Computed values

compound & space group & functional & result \\
\hline
monoclinic ordered CaZnS$_{1.5}$Se$_{0.5}$ & Pm & PET-OMat-S (machine-learned potential) & lowest ω$_{opt}$(Γ) (< 0 if imaginary) 43.67 cm⁻¹ \\
trigonal intermetallic Pt$_2$Zn$_2$Ga & P$\bar{3}$m1 & PBEsol & lowest ω$_{opt}$(Γ) (< 0 if imaginary) 98.81 cm⁻¹; phonon-induced electrical resistivity parallel to the basal plane at 300 K 11.83 μΩ-cm; phonon-limited electrical resistivity ρ$_c$ at 300 K 17.78 μΩ-cm; electron-phonon coupling constant λ 0.524; electron mean free path (EMFP) at 300 K 7.545 nm \\